Calculated properties

compound & symmetry & case & method & remark & result \\
\hline
second transition state in the aqueous oxidation of the Si-Ge bond of Si(OSiH3)3-GeH3 (a cluster model of SiGe under its native oxide) by HO2⁻ & - & 3 further explicit waters, etchant at 1 mol/L, multistep oxidation; at this point: Ge-O forms, Si-Ge breaks, O-O breaks and H transfer & B3LYP-D4/C-PCM & - & length of the Si–Ge bond to the leaving group 2.530 Å; magnitude of the imaginary vibrational frequency 486 cm-1 \\
NO on 4H-SiC(0001) terminated by one OH group per surface Si atom & - & intact molecule, surface coverage 1.02 nm^-2 & RPBE-D3//r²SCAN+rVV10 & not checked against measurements; an idealized termination & adsorption energy E_ads (negative = exothermic) -0.13 eV \\
cubic Cu & Fm3̄m, cubic & substitutional Cl (Cl_{Cu}) & RPBE & not checked against measurements & relative formation energy of Cl (most stable site = 0) 0.00 eV \\
H at an interstitial site in amorphous Ga-Zn oxide (Ga:Zn = 1:1 at. ratio) & - & site average & HSE06 (relaxed in HSE06) & a learned potential made the glass; not checked against measurements; in r2SCAN it would probably ionise first at some sites; a larger cell would probably lower r2SCAN's barrier at some sites & smallest single-jump barrier for metal-bonded H to form a hydroxyl group, charge state -1 1.41 eV \\
a-SiO₂ (4.1 OH/nm²) & - & Hf atom (in a molecule with no bond to the surface; bonded to 12 C) of intact adsorbed HfCp2Me2, adsorbed at an areal density of 0.69/nm² & r²SCAN on r²SCAN+rVV10 geometries & one small patch, and a learned potential made the glass; the surface is metastable, as it has a lower form & net Bader charge of the hafnium atom in the ground state 2.11 e; final-state partial charge on Hf from Bader analysis, including the charge of the core hole 1.99 e; ΔN_Bader of the adsorbate (core-hole state minus ground state, overestimates charge transfer) 0.06 \\
Fe + Sr system (two neutral atoms in free space) & - & lowest electronic state found, head-on collision, vs. center-of-mass energy & scalar-relativistic Hartree-Fock & not checked against measurements & minimum approach distance at an energy of 3000 eV 0.4035 Å \\
H⁻ production by DEA to gas-phase SnH(SiH₃) with Sn(SiH₃) as the neutral fragment & - & - & CCSD(T)//ωB97X-D3(BJ) & not checked against measurements & 0 K thermochemical threshold energy 1.84 eV \\
H₃PO₄-aided aqueous reaction of water with the SiCN model cluster Si(OH)₃-N(CH₃)₂ that breaks the Si–N bond & - & extra explicit waters: 3, etchant: 1 M, mechanism: associative & ωB97M-V/SMD//B3LYP-D4 & this method missed its lab check; ωB97M-V's Si-N barriers are far below those from measured etch rates & gas-phase electronic energy component of the Gibbs free energy of activation at 25 °C 83.4 kJ/mol; implicit-solvent correction to the activation free energy at 25 °C -44.2 kJ/mol; zero-point energy contribution to the Gibbs free energy of activation at 25 °C -6.6 kJ/mol; ΔH‡_thermal (25 °C, excl. ZPE) -1.7 kJ/mol; −TΔS‡ at 25 °C 1.8 kJ/mol \\
hydroxylated monoclinic ZrO₂(1̄11) with 4.5 bridging OH/nm² & - & reaction O-H* + Hf(NEtMe)4 → O-Hf(NEtMe)3* + HNEtMe (first ligand exchange), surface supercell of 1.33 nm² & transition-state theory on rev-vdW-DF2//r²SCAN+rVV10 & r2SCAN+rVV10 missed its lab check on barriers; crowded by its periodic images & log10(k/s⁻¹) from the adsorbed state at 100 °C 11.1; log10(k/s⁻¹) from the adsorbed state at 200 °C 11.5; log10(k/s⁻¹) from the adsorbed state at 300 °C 11.7; log10(k/s⁻¹) from the adsorbed state at 400 °C 11.9 \\
Ag & Fm-3m & W on Ag's site & PBEsol + defect scattering theory & it's magnetic in only some functionals; its electronic state is unsure & specific residual resistivity (dilute limit) 19.7 μΩ cm per at.% \\
unpassivated, adsorbate-free p(2x2) Si₀.₅Ge₀.₅(100) with buckled surface dimers & - & PH3 adsorbed, supercell area of 1.22 nm² & transition-state theory on r²SCAN+rVV10 & not checked against measurements; one random arrangement of the alloy & Arrhenius activation energy of molecular desorption at 250 °C 1.14 eV; log10(ν_des / s⁻¹) for desorption of the intact molecule at 250 °C 15.7; log10[k_des,mol (s⁻¹)] at 150 °C 2.1; log10[k_des,mol (s⁻¹)] at 250 °C 4.7; log10[k_des,mol (s⁻¹)] at 350 °C 6.4; log10[k_des,mol (s⁻¹)] at 450 °C 7.7 \\
clean Si(100)-p(2×2) with buckled dimers & - & C atom (in CH3; bonded to 3 H, and to Si of the surface) of reacted AlHMe2 (split into CH4Al (on Si) and CH3 (on Si)), adsorbed at an areal density of 0.85/nm² & PBEsol ΔSCF on r²SCAN+rVV10 geometries & its lab check passed, but had no case like this; other products may be lower & C 1s XPS binding energy referred to the vacuum level of the surface before adsorption and calibrated to a single measured peak 288.86 eV \\
gas-phase reaction Si2Cl6 + HF → Si(SiCl3)FCl2 + HCl & - & - & transition-state theory on ωB97M-V//PBE0-D3(BJ) & not checked against measurements; the barrier from the reactants' complex may be much higher & log10(k_obs/s⁻¹) under pseudo-first-order conditions, 100 Pa co-reactant, 200 °C -7.7; log10(k_obs/s⁻¹) under pseudo-first-order conditions, 100 Pa co-reactant, 300 °C -5.8; log10(k_obs/s⁻¹) under pseudo-first-order conditions, 100 Pa co-reactant, 400 °C -4.4 \\
atomic B adsorbed on Al/Rh-terminated RhAl(110) & - & - & optB88-vdW//rev-vdW-DF2 & the same calculation in rev-vdW-DF2 missed its lab check & formation energy relative to BH₃(g) and H₂(g) -0.39 eV \\
amorphous InGaZnO_x (In/Ga/Zn molar ratio 1/1/2) & - & O atom (bonded to 1 In and 2 Ga; 3.69 Å from the defect) at interstitial H (charge -1; as a hydroxyl; nearest metals Ga at 2.4 Å, In at 2.6 Å, Zn at 2.9 Å, Ga at 3.1 Å and Ga at 3.3 Å) & LAK on r²SCAN geometries & such values missed their lab check; a learned potential made the glass; metals trap two of the electrons, and in HSE06 such forms are almost never as stable as charge +1; includes a lasting rearrangement of the glass & ¹⁷O NMR quadrupolar coupling parameter C_Q 5.64 MHz \\
glassy Ga₂O₃ & - & Ga atom (bonded to 5 O at 1.86 to 1.97 Å), melt-quench model no. 3, without defects & r²SCAN with semicore states & such values missed their lab check; a learned potential made the glass & ⁷¹Ga NMR quadrupolar coupling parameter C_Q 18.0 MHz \\
Si in place of one Co atom 0.9 Å below the Co/Si-terminated CoSi(100) surface & - & Si relaxes off the site & RPBE on rescaled rev-vdW-DF2 geometries & the same calculation in rev-vdW-DF2 missed its lab check on pure metals; the clean slab may be magnetic & energy to replace one cobalt atom with silicon, using solid silicon and ferromagnetic solid cobalt as reservoirs 0.97 eV \\
interstitial H in amorphous In-Zn oxide (In:Zn = 1:2) & - & mean over sites, Fermi level at the conduction band minimum, against ½H2 & HISS & a learned potential made the glass; not checked against measurements & defect formation energy E^f[X^q] for q = +1 -0.69 eV \\
second intermediate in the aqueous cleavage of the Si-O bond of Si(OH)3-OGe(OH)3 (a cluster model of SiGe's oxide) by HF with H3O⁺ & - & 3 further explicit waters, etchant at 1 mol/L, its parts already together, associative path; at this point: adduct & ωB97M-V/SMD//B3LYP-D4 & - & Si-O Wiberg bond order (bond to the leaving group) 0.39; q_IAO(central Si) 1.94 e; IAO charge on the leaving O -0.81 e; Wiberg bond order (WBO) of the new silicon–fluorine bond 0.53 \\
substitutional nitrogen impurity (N_O) in amorphous In-Ga-Zn-O of composition In:Ga:Zn = 5:1:3 & - & net defect charge -1, nitrogen as nitride, bound to zinc at 1.97 Å and to three indium atoms at 2.08, 2.12 and 2.26 Å & DFT-r2SCAN & a learned potential made the glass & highest defect-mode frequency in the harmonic, fixed-host approximation 682 cm-1; Bader charge of that N -1.51 e \\
unmodified rhodium (111) & - & ordered monolayer of the thiol C4H10S (R-SH → RS* + ½ H2, R = butyl), coverage 5.36 molecules nm⁻², 1 per surface cell & r²SCAN+rVV10 on rev-vdW-DF2 geometries & not checked against measurements & energy of reaction per attached molecule starting from the unfunctionalised substrate and the gas (negative if downhill) -2.26 eV; work function of the bare surface 5.25 eV \\
the gas-phase dissociative electron attachment e⁻ + CH2F2 → CH2F⁻ + F & - & - & CCSD(T)//ωB97X-D3(BJ) & not checked against measurements & 0 K thermochemical threshold energy 4.89 eV \\
CCH₂CH₂C* + O* → CCH₂CHC* + OH* step on the (211) surface of Ir & - & - & harmonic transition-state theory on RPBE//rev-vdW-DF2 & - & log10(kf/s⁻¹) at 200 °C, per site at unit coverages -0.9; log10(kf/s⁻¹) at 300 °C, per site at unit coverages 1.5; log10(kf/s⁻¹) at 400 °C, per site at unit coverages 3.3; log10 of the reverse rate coefficient in s⁻¹ per surface site at 300 °C, for unit coverages of the reacting species 3.0 \\
face-centered cubic Al & - & substitutional Sn (Sn_{Al}) & DFT-r2SCAN & the same calculation in PBEsol missed its lab check & defect relaxation volume 11.0 Å^3; rate of change of formation energy with (111) in-plane biaxial tensile strain -75 meV/%; formation energy change per unit tensile strain under [100] uniaxial stress -22 meV/% \\